DFT results

- (10-10)-oriented rhombohedral C₂NbTi surface (R-3m, rhombohedral), 3.6 Å thin film: DFT-PBE electronic density of states near the Fermi level (within about 0.2 eV) 0.389 states/eV per atom
- (100)-oriented orthorhombic SiSn surface (Imm2, orthorhombic), hydrogen-terminated film, 6.3 Å thick: PET-OMat-S (machine-learned potential) surface energy γ relative to the bulk crystal and gas-phase H₂ 0.144 J m⁻²